FeB-type HfSi (space group Pnma), dilute Ru solute by r2SCAN → heat of solution of Ru 0.27 eV, heat of solution of Ru at saturation 1.54 eV, change of volume by one atom of Ru 6.4 Å³
Ta4Ag2O11 (space group R-3c, no. 167) by r2SCAN (remark: without LO-TO splitting) → highest zone-center phonon frequency 883 cm⁻¹
Ni4MgO8 (space group R-3m, no. 166), (0001) surface, on: anion by r2SCAN+U → adsorption energy of CH3 on an anion -0.57 eV
Cd3AgSc4 (space group P4/mmm, no. 123) by r2SCAN → shear modulus 35 GPa, Young's modulus 91 GPa
FeLaSi (space group P4/nmm, no. 129) by r2SCAN → largest atomic moment 2.42 μB, magnetisation 0.00 T, size of the spin polarisation at Fermi level 0.00 %, lead of parallel spins over the best other order -166 meV per magnetic atom
anti-Ruddlesden–Popper Ca4As2O by HSE06 → calculated band gap 1.93 eV
AlGa7Ag8Se8S8 (space group P1, no. 1), (11-1) surface by r2SCAN → surface energy 0.40 J/m²
AlY5S4 (space group I4/m, no. 87) by r2SCAN+rVV10 → formation energy -1.91 eV per atom
Cu2CdGeTe4 (space group I-42m), (001) surface by BEEF-vdW, on RPBE's structures (remark: relaxed again to a volume 9% larger than its try's) → adsorption energy of H by BEEF-vdW 0.96 eV
GaAuMg2 (space group P21/m, no. 11) by r2SCAN → density 7.06 g/cm³, energy above competing phases 6 meV/atom, cohesive energy 2.82 eV/atom, states at Fermi level 0.34 per eV per atom
V5SiC2 (space group I4/mcm, no. 140), (102) surface by r2SCAN → work function 4.21 eV
Ti6N (space group P-31m, no. 162), boron in an interstitial position (B(i)) by r2SCAN → binding energy of one added B atom 0.50 eV, volume that one added B atom takes up 8.9 Å³, change of the cell's net moment with one B atom added 0.00 μB
BiHoSr2O6 (space group P21/c, no. 14) by PBEsol → formation energy -2.53 eV per atom
Al4Mg8Ba (space group I4/mmm, no. 139) by r2SCAN → shear modulus 33 GPa, Young's modulus 79 GPa
CrTi15Si16 (space group Cm, no. 8) by r2SCAN → volume 14.7 Å³ per atom
Si19Te8 (space group R3c, no. 161), titanium at the silicon position (Ti(Si)) by the study of a defect (r2SCAN, against HSE06's band edges) → defect's formation energy in mid-gap, under the growth that favours it 2.05 eV
CdRb2GeSe4 (space group I-42m, no. 121) by HSE06 → calculated least direct gap 2.98 eV, calculated band gap with spin-orbit coupling 2.66 eV
orthorhombic ZnGeN2 by a fit to the RPA's screening (on r2SCAN's bands) → inverse range of the screening 1.42 Å⁻¹
Pb2Rb2Te3 (space group C2/c, no. 15), (11-1) surface by r2SCAN+rVV10 → surface energy 0.27 J/m²
URb2S4 (space group I4/mmm, no. 139), zinc in an interstitial position (Zn(i)) by the study of a defect (r2SCAN+rVV10, against HSE06's band edges) → defect's formation energy in mid-gap, under the growth that favours it 0.81 eV, interstitial's formation energy in mid-gap, from its element -1.01 eV
ZrTi2Ga5 (space group I4/mmm), (112) surface by r2SCAN → work function 4.15 eV
Pb3BiP3O12 (space group Cc, no. 9) by HSE06 → calculated band gap 5.08 eV
β-Mg24Y5 by r2SCAN → density 2.39 g/cm³, energy above competing phases 10 meV/atom, cohesive energy 2.19 eV/atom, states at Fermi level 0.62 per eV per atom
ZnCu2SiSeS3 (space group Pc, no. 7) by r2SCAN → formation energy -0.62 eV per atom
HfPd4Au4 (space group I4/mmm), (301) surface by RPBE → work function 4.70 eV
Mn3Ni5 (space group Cmmm) by r2SCAN → elongation of the equilibrium shape 1.003, flatness of the equilibrium shape 1.03, mean surface energy of the equilibrium shape 2.28 J/m², formation energy of a 5 nm particle -0.013 eV per atom, sphericity of the equilibrium shape 0.95
OsZrSi (space group Pnma, no. 62), (101) surface by r2SCAN → work function 3.57 eV
MgCu2SiTe3Se (space group Cm, no. 8), (110) surface by r2SCAN+rVV10 → surface energy 0.53 J/m²
Au8MgAg7F32 (space group I422, no. 97) by PBE0 → net magnetic moment 0.02 μB per atom
BC18O2F15 (space group P-1, no. 2) by r2SCAN+rVV10 → formation energy -0.91 eV per atom
Ti2Ge (space group P63/mmc, no. 194) by r2SCAN+rVV10 → calculated band gap 0.00 eV
In2GeTe (space group I-42d), start: HSE06 by G0W0 from HSE06 → least direct gap by G0W0 from HSE06 0.60 eV, excess of the least direct gap over the band gap by G0W0 from HSE06 0.00 eV